First-principles data

Cu3MgGe2O8 (P43212) by r2SCAN+U -> theoretical density 5.61 g cm⁻³, decomposition energy ΔEd (compound minus competing phases) 30 meV atom⁻¹